Computed values

Task: estimate the r2SCAN+rVV10 result for orthorhombic SO2 (Aea2).
Answer: G-modulus 6.5 GPa, E-modulus 16.4 GPa, Poisson ratio (ν) 0.27, ρ 2.09 g/cc, inverse volume compressibility 11.6 GPa and universal anisotropy 1.8
Experimentally, SO2 (phase not stated) has a density of 1.9 g/cm³.

Q: What does r²SCAN give for Sc6MgFe2 (Immm)?
A: The smallest iron–iron separation d_min is 2.20 Å, the Sc–Fe nearest-neighbor distance is 2.63 Å and the Sc–Mg nearest-neighbor distance is 2.95 Å.

Task: estimate the r²SCAN result for Ba3Ga10GeO20 (C2/m).
Answer: energy spacing of the two uppermost valence bands 0.02 eV

Q: What does r2SCAN+rVV10 give for monoclinic Cs3Sm2HoTe6 (C2/m)?
A: The Ho–Te nearest-neighbor distance is 3.09 Å, the Sm–Te nearest-neighbor distance is 3.15 Å and the Cs–Te nearest-neighbor distance is 3.76 Å.

Q: What does r²SCAN give for LaMgCuGa2 (I-4m2)?
A: The C11 is 128 GPa, the C12 is 40.2 GPa, the C13 is 51.1 GPa, the C33 is 106 GPa, the C44 is 52.0 GPa and the C66 is 46.4 GPa.

Task: estimate the r2SCAN shifted to the HSE06 gap result for hexagonal Pt3IrO8 (P6_3mc).
Answer: real part of the refractive index at 589 nm with the electric field perpendicular to c 2.55 and n (E ∥ c, λ = 589 nm) 2.10

Task: estimate the r²SCAN result for ScMgIr2 (P4/mmm).
Answer: CIELAB lightness 79, colour parameter a* -2, b* value 5 and C* (CIELAB color) 5

Task: estimate the r2SCAN+rVV10 result for monoclinic ordered AgTe0.5S0.5 (Cm).
Answer: S 3p electron count per atom (filled states) 4.6 and S 3p-band center vs. VBM (occupied states) -3.51 eV

Task: estimate the r2SCAN+U+rVV10 result for In2Cr3F8 (P-1).
Answer: splitting between the top valence band and the next same-spin band 0.51 eV

Task: estimate the r²SCAN result for orthorhombic V6GaSi (Amm2).
Answer: V–Si nearest-neighbor distance 2.53 Å, smallest vanadium–vanadium separation d_min 2.53 Å and V–Ga nearest-neighbor distance 2.54 Å

Task: estimate the r²SCAN result for hexagonal TmFeO3 (P6_3cm).
Answer: average iron spin moment with its induced spin polarisation included 4.74 μB

Q: What does r²SCAN give for rhombohedral Ba3Pd7Al2 (R-3m)?
A: The hyperbolic bandwidth is 0.00 eV and the ⟨ε2^inter⟩ (800–2500 nm) is 27.